Formula  System  Method  Remark  A_iso(²⁹Si) [MHz]  ²⁹Si anisotropic hyperfine parameter b (with A∥ = a + 2b) [MHz]
Si  hafnium at an interstitial site (Hf_i), charge +1, spin 3/2, about Td symmetry, nucleus: Si with 4 Si at 2.34 to 2.46 Å and 1 Hf at 2.80 Å, 2.8 Å from the atom with the most spin, mean of 6 alike  DD-PBE0 on HSE06 geometries  the isotropic part lacks core polarization  0.35  -3.78